Calculated properties

We ran r²SCAN-D4//ωB97X-D3(BJ) on the reaction CH2BrI(g) + e⁻ → CHBrI⁺(g) + H(g) + 2e⁻ and found that its thermochemical onset at 0 K is 11.82 eV.
We ran r²SCAN-D4//ωB97X-D3(BJ) on electron-impact ion-pair formation from gas-phase PFCl giving PCl⁺ and F⁻ (remark: not checked against measurements) and found that its thermochemical onset at 0 K is 10.86 eV.
When the gas-phase EI fragmentation pathway SbF2Cl + e⁻ → SbFCl + F⁺ + 2e⁻ is calculated with r²SCAN-D4//ωB97X-D3(BJ) (remark: not checked against measurements), the thermochemical onset at 0 K is 22.33 eV.
When the gas-phase ion-pair formation e⁻ + BO2 → BO⁻ + O⁺ + e⁻ is calculated with ωB97M-V//ωB97X-D3(BJ) (remark: not checked against measurements; unsure, as CCSD(T) disagrees), the thermochemical onset at 0 K is 16.80 eV.
When the gas-phase dissociative ionization e⁻ + SnMe3(dmae) → SnMe3⁺ + dmae + 2 e⁻ (dmae: 2-dimethylaminoethoxo) is calculated with r²SCAN-D4//ωB97X-D3(BJ) (remark: not checked against measurements), the thermochemical onset at 0 K is 9.57 eV.
When the gas-phase ion-pair formation e⁻ + TiCl3(NHMe) → TiCl2(NHMe)⁺ + Cl⁻ + e⁻ is calculated with r²SCAN-D4//ωB97X-D3(BJ) (remark: not checked against measurements), the thermochemical onset at 0 K is 8.32 eV.
We ran PBE0-D3(BJ)//ωB97X-D3(BJ) on the gas-phase reaction e + Ga(SH)3 → SH⁺ + Ga(SH)2 + 2e (remark: not checked against measurements) and found that its thermochemical onset at 0 K is 13.76 eV.
When the gas-phase dissociative ionization e⁻ + Sn(OH)(dmap) → Sn(dmap)⁺ + OH + 2 e⁻ (dmap: 1-dimethylamino-2-propoxo) is calculated with ωB97M-V//ωB97X-D3(BJ) (remark: not checked against measurements), the thermochemical onset at 0 K is 9.52 eV.
When the gas-phase dissociative ionization e⁻ + SnBr2I → SnBrI + Br⁺ + 2 e⁻ is calculated with B2GP-PLYP-D3(BJ)//ωB97X-D3(BJ) (remark: not checked against measurements), the thermochemical onset at 0 K is 13.15 eV.
We ran ωB97M-V//ωB97X-D3(BJ) on the gas-phase dissociative ionization e⁻ + RhCl(PF3)2 → Rh(PF3)2 + Cl⁺ + 2 e⁻ (remark: not checked against measurements) and found that its thermochemical onset at 0 K is 16.63 eV.
We ran ωB97M-V//ωB97X-D3(BJ) on gas-phase negative ion formation via e⁻ + PHBr → PBr + H⁻ (remark: not checked against measurements) and found that its thermochemical onset at 0 K is 2.32 eV.
When the gas-phase dissociative ionization e⁻ + TaCl5(SMe2) → TaCl4(SMe2)⁺ + Cl + 2 e⁻ is calculated with B2GP-PLYP-D3(BJ)//ωB97X-D3(BJ) (remark: not checked against measurements), the thermochemical onset at 0 K is 10.22 eV.
When gas-phase negative ion formation via e⁻ + InHCl2 → InHCl + Cl⁻ is calculated with PBE0-D3(BJ)//ωB97X-D3(BJ) (remark: not checked against measurements), the thermochemical onset at 0 K is 0.34 eV.
We ran ωB97M-V//ωB97X-D3(BJ) on gas-phase negative ion formation via e⁻ + Ni(O)H → NiH + O⁻ (remark: not checked against measurements; a ground state's spin is unsure) and found that its thermochemical onset at 0 K is 1.38 eV.
We ran ωB97M-V//ωB97X-D3(BJ) on the gas-phase dissociative electron attachment e⁻ + Si(nPr) → Si⁻ + nPr (remark: not checked against measurements) and found that its thermochemical onset at 0 K is 1.58 eV.
We ran PBE0-D3(BJ)//ωB97X-D3(BJ) on the electron-induced fragmentation of a free Al(SH) molecule into a singly charged aluminum cation, neutral SH and 2 outgoing electrons (remark: not checked against measurements) and found that its thermochemical onset at 0 K is 9.91 eV.
We ran ωB97M-V//ωB97X-D3(BJ) on the gas-phase reaction e + MgF(NH2) → NH2⁺ + MgF + 2e (remark: not checked against measurements) and found that its thermochemical onset at 0 K is 14.70 eV.
When the gas-phase reaction e + Pt(PF3)4 → PF3⁺ + Pt(PF3)3 + 2e is calculated with PBE0-D3(BJ)//ωB97X-D3(BJ) (remark: not checked against measurements), the thermochemical onset at 0 K is 12.54 eV.
When the gas-phase DEA reaction PbOF2 + e⁻ → PbOF⁻ + F is calculated with ωB97M-V//ωB97X-D3(BJ) (remark: not checked against measurements), the thermochemical onset at 0 K is -0.58 eV.
When the gas-phase dissociative ionization e⁻ + NbEtF4 → NbEtF3 + F⁺ + 2 e⁻ is calculated with r²SCAN-D4//ωB97X-D3(BJ) (remark: not checked against measurements), the thermochemical onset at 0 K is 23.09 eV.
We ran ωB97M-V//ωB97X-D3(BJ) on dissociative electron attachment to gas-phase AlBr3(C2H4) producing AlBr3⁻ and C2H4 (remark: not checked against measurements) and found that its thermochemical onset at 0 K is -0.90 eV.
We ran r²SCAN-D4//ωB97X-D3(BJ) on the electron-induced ion-pair dissociation of gaseous C3F6 into CF3⁺ and C2F3⁻ (parent molecule: hexafluoropropene) (remark: not checked against measurements) and found that its thermochemical onset at 0 K is 11.39 eV.
We ran r²SCAN-D4//ωB97X-D3(BJ) on the gas-phase DEA reaction BHCl2 + e⁻ → BHCl⁻ + Cl (remark: not checked against measurements) and found that its thermochemical onset at 0 K is 4.67 eV.
When dissociative ionization of gaseous Ru(C6H6)(C4H6) to Ru(C4H6)⁺ + C6H6 + 2e⁻ by electron impact (ligand: butadiene) is calculated with r²SCAN-D4//ωB97X-D3(BJ) (remark: not checked against measurements), the thermochemical onset at 0 K is 9.40 eV.
When the gas-phase dissociative ionization e⁻ + HfF2(NMe2)2 → HfF(NMe2)2 + F⁺ + 2 e⁻ is calculated with B2GP-PLYP-D3(BJ)//ωB97X-D3(BJ) (remark: not checked against measurements), the thermochemical onset at 0 K is 24.34 eV.
When the gas-phase dissociative ionization e⁻ + InMe(OAc) → In(OAc)⁺ + CH3 + 2 e⁻ is calculated with ωB97M-V//ωB97X-D3(BJ) (remark: not checked against measurements), the thermochemical onset at 0 K is 9.55 eV.
When dissociative electron attachment to gas-phase SiCl(NH3) producing SiCl⁻ and NH3 is calculated with ωB97M-V//ωB97X-D3(BJ) (remark: not checked against measurements), the thermochemical onset at 0 K is -0.28 eV.
When the gas-phase dissociative electron attachment e⁻ + AsFBr2 → AsBr2⁻ + F is calculated with CCSD(T)//ωB97X-D3(BJ) (remark: not checked against measurements; a ground state's spin is unsure), the thermochemical onset at 0 K is 2.50 eV.
When the gas-phase EI fragmentation pathway NbFCl2 + e⁻ → NbFCl + Cl⁺ + 2e⁻ is calculated with CCSD(T)//ωB97X-D3(BJ) (remark: not checked against measurements), the thermochemical onset at 0 K is 17.26 eV.
We ran B2GP-PLYP-D3(BJ)//ωB97X-D3(BJ) on gas-phase negative ion formation via e⁻ + FeOBr → FeBr + O⁻ (remark: not checked against measurements; a ground state's spin is unsure) and found that its thermochemical onset at 0 K is 3.29 eV.
When the gas-phase dissociative electron attachment e⁻ + SiMe3(NC4H8) → SiMe2(NC4H8) + CH3⁻ (ligand: pyrrolidino) is calculated with PBE0-D3(BJ)//ωB97X-D3(BJ) (remark: not checked against measurements), the thermochemical onset at 0 K is 3.78 eV.
We ran PBE0-D3(BJ)//ωB97X-D3(BJ) on the gas-phase dissociative ionization e⁻ + GeMe2(NMe2) → GeMe2⁺ + NMe2 + 2 e⁻ (remark: not checked against measurements) and found that its thermochemical onset at 0 K is 9.76 eV.